First-principles data

We ran r2SCAN molecular dynamics on one impact of a neutral 5 eV H atom on clean (111) surface of copper (normally incident on a substrate at 0 K, aimed 0.1 Å off the outermost copper atom, along a line 0.10 Å from top-layer copper and 1.36 Å from copper 2.1 Å beneath the top) (remark: the total energy wasn't well conserved; one trajectory, not a mean; leaves out the loss to the electrons, which may be larger) and found that its maximum recoil energy E<sub>r</sub>,max of Cu slab atoms is 0.35 eV. We ran HSE06-D3//r2SCAN+rVV10 on chlorine adatom on the bare monoclinic ZrO<sub>2</sub> (001) facet (areal density of adsorbates: 0.93 nm⁻²) (remark: not checked against measurements; the surface is metastable, as it has a lower form; a bond of the surface opens) and found that its adsorbate binding energy E<sub>b</sub> (more negative = stronger binding) is -2.27 eV and its binding energy relative to ½ Cl<sub>2</sub> (negative = more stable than ½ Cl<sub>2</sub>) is -0.96 eV.